DFT results

* ordered CuGa$_{0.5}$Al$_{0.5}$SeS (C2), neutral Ga-site vacancy: r²SCAN+rVV10 total magnetic moment change ΔM upon vacancy formation 1.84 Bohr magnetons
* α-gadolinium molybdate, neutral Mo-site vacancy: r²SCAN total magnetic moment change ΔM upon vacancy formation -2 Bohr magnetons
* ordered In$_{0.5}$Ga$_{1.5}$O$_{3}$ (Cm), neutral O-site vacancy: HSE06 total magnetic moment change ΔM upon vacancy formation 0.00 Bohr magnetons
* Cu$_{2}$CdSiTeSe$_{3}$ (Cm), neutral Se-site vacancy: r²SCAN+rVV10 total magnetic moment change ΔM upon vacancy formation 0.00 Bohr magnetons
* Ti$_{15}$VO$_{24}$ (P1), neutral O-site vacancy: r²SCAN total magnetic moment change ΔM upon vacancy formation -0.14 Bohr magnetons
* ScIn3S6 (I41/amd), neutral S vacancy: r²SCAN total magnetic moment change ΔM upon vacancy formation 0.00 Bohr magnetons
* DyAgTe2 (P-421m), neutral Te vacancy: r²SCAN+rVV10 (remark: 4f moments left out) total magnetic moment change ΔM upon vacancy formation 0.00 Bohr magnetons
* lithium indium tungstate (LiInW$_{2}$O$_{8}$) (C2/c), neutral O-site vacancy: r²SCAN total magnetic moment change ΔM upon vacancy formation 0.00 Bohr magnetons
* Sb2POF13 (P21/c), neutral Sb vacancy: r²SCAN+rVV10 total magnetic moment change ΔM upon vacancy formation 1 Bohr magnetons
* ZnZr$_{6}$N$_{4}$ (Cmcm), neutral N-site vacancy: r²SCAN total magnetic moment change ΔM upon vacancy formation 0.00 Bohr magnetons
* Zr$_{2}$TaC$_{2}$ (C2/c), neutral C-site vacancy: r²SCAN total magnetic moment change ΔM upon vacancy formation 0.00 Bohr magnetons
* BaMg$_{2}$Au$_{3}$ (P6/mmm), neutral Mg-site vacancy: r²SCAN total magnetic moment change ΔM upon vacancy formation 0.00 Bohr magnetons
* Li4FeNbW2O12 (P1), neutral O vacancy: r²SCAN total magnetic moment change ΔM upon vacancy formation 0.29 Bohr magnetons
* Y$_{4}$CuTe$_{3}$ (R$\bar{3}$m), neutral Cu-site vacancy: r²SCAN+rVV10 total magnetic moment change ΔM upon vacancy formation 0.00 Bohr magnetons
* Mn$_{2}$FeCr$_{3}$O$_{8}$ (R$\bar{3}$m), neutral O-site vacancy: r²SCAN+U total magnetic moment change ΔM upon vacancy formation 0.00 Bohr magnetons
* Cu3Ta22S36 (Cm), neutral Cu vacancy: r²SCAN total magnetic moment change ΔM upon vacancy formation 0.13 Bohr magnetons
* CaPbTi2O6 (Amm2), neutral O vacancy: r²SCAN+U total magnetic moment change ΔM upon vacancy formation 0.00 Bohr magnetons
* trirutile iron tellurate, neutral O-site vacancy: r²SCAN total magnetic moment change ΔM upon vacancy formation 0.00 Bohr magnetons
* AgBiPtS$_{2}$ (Cmc2$_{1}$), neutral S-site vacancy: r²SCAN total magnetic moment change ΔM upon vacancy formation 0.00 Bohr magnetons
* Mg$_{5}$Al$_{7}$O$_{16}$ (P2/m), neutral O-site vacancy: r²SCAN total magnetic moment change ΔM upon vacancy formation -1.94 Bohr magnetons
* K$_{3}$GeTe$_{3}$ (C2/c), neutral Te-site vacancy: r²SCAN+rVV10 total magnetic moment change ΔM upon vacancy formation 0.00 Bohr magnetons
* Tl$_{2}$PbHfSe$_{4}$ (C2/c), neutral Pb-site vacancy: r²SCAN+rVV10 total magnetic moment change ΔM upon vacancy formation 0.00 Bohr magnetons
* BaLa3Se4 (P63/mmc), neutral Se vacancy: r²SCAN+rVV10 total magnetic moment change ΔM upon vacancy formation 0.00 Bohr magnetons
* FePt2 (I4/mmm), neutral Fe vacancy: r²SCAN total magnetic moment change ΔM upon vacancy formation -3.21 Bohr magnetons